First-principles data

formula	symmetry	theory	remark	formation enthalpy [eV/atom]	experiment
Hf8Co4SnSb3	Cm	HSE06	doubtful: it includes the strain energy of another functional's geometry	-0.4	-
Zr3CO	R-3	MS0	-	-1.5	-
V4Si2CN	P-3m1	RPA@r2SCAN	-	-0.6	-
ordered WSe1.5Te0.5	R3m	optB88-vdW	doubtful: it includes the strain energy of another functional's geometry	-0.4	-
LiReO4	I41cd	PBEsol	-	-1.9	LiReO4 (phase not stated): formation enthalpy -1060.4 kJ/mol (298.15 K)
SrGa2P2	P63/mmc	PET-OMat-S (machine-learned potential)	-	-0.7	-
NiGe2	C2/m	LDA	doubtful: it includes the strain energy of another functional's geometry	-0.2	-
Cu5Zn4Sn	P4/mmm	PBEsol	-	0.0	-
Zr2Ir3CuSi4	P-4m2	PET-OMat-S (machine-learned potential)	-	-0.8	-
WOs3	Pmmn	HSE06	-	0.0	-
AgAuNiSn	P3m1	HSE06	-	0.1	-
Fr3CsBrCl3	Amm2	r2SCAN+rVV10	-	-2.2	-
Ba2TlP2	Cmc21	PET-OMat-S (machine-learned potential)	-	-0.7	-
KNi2Te2	I4/mmm	LDA	-	-0.3	-
ordered Mg0.25Cd0.25Zn0.25Hg0.25Se	Pmm2	PBEsol	-	-0.6	-
Mo3S5Se	P3m1	PET-OMat-S (machine-learned potential)	doubtful: it includes the strain energy of another functional's geometry	-0.8	-